Calculated properties

Q: What does r2SCAN+D3(BJ)-ATM give for LaP2O4I (space group P4/mmm)?
A: The atomic volume is 15.5 Å³ per atom.

Task: estimate the SG4 result for PtPbBiO6 (space group P312).
Answer: calculated band gap 0.00 eV

Task: estimate the TM result for LiCuGa2SeS3 (space group Cm) (remark: doubtful: it includes the strain energy of another functional's geometry).
Answer: E_f -0.77 eV atom⁻¹

Q: What does LDA give for GaZnNi (space group Imma) (remark: doubtful: it includes the strain energy of another functional's geometry)?
A: The E_f is -0.28 eV atom⁻¹.

Q: What does HSE06 give for WV2C2 (space group R3m)?
A: The electronic DOS in a window of about ±0.2 eV centered on the Fermi energy is 0.522 states/eV per atom.

Task: estimate the r2SCAN+rVV10 result for Fe5Si (space group Cmmm).
Answer: calculated band gap 0.00 eV

Q: What does N12 give for ordered Fe2Sb0.5As0.5 (space group Imma) (remark: doubtful: it relaxed to a cell whose proportions differ from the given one's by over 8%)?
A: The atomic volume is 13.0 Å³ per atom.

Task: estimate the HSE06 result for ordered Co3Si0.5Ge0.5 (space group Fm-3m).
Answer: atomic volume 11.9 Å³ per atom

Q: What does LDA give for PbCs2S2O8 (space group R-3m)?
A: The harmonic average of the effective mass of holes over crystal directions is 2.466 m_e.

Task: estimate the PBEsol result for Zn4Cd2SeS5 (space group P1) (+3% [001] uniaxial strain).
Answer: strain energy per atom 4.536 meV per atom and uniaxial stress σ (positive in tension) 2.310 GPa

Q: What does LDA give for SnCuMgLi (space group F-43m) (in the LiMgPtSn lattice)?
A: The calculated band gap is 0.00 eV.

Task: estimate the N12 result for MgAlGaSnAs4 (space group I-4) (at 4 GPa).
Answer: atomic volume 23.2 Å³ per atom